Calculated properties

oxygen vacancy near the a-HfO₂/a-InGaZnO₄ interface, z = 2.7 Å into a-InGaZnO₄ (z = 0 at interface 1), bonding neighbors: 1 Ga, 1 In, 1 Zn / r2SCAN meta-GGA (remark: one site in one model; one charge is only metastable; the glass itself may hold the carrier; a lower structure may be missing; the same calculation in HSE06 missed its lab check) / transition level above valence band of amorphous InGaZnO4 (+2/+1): 2.06 eV / transition level above valence band of amorphous InGaZnO4 (+2/0): 1.83 eV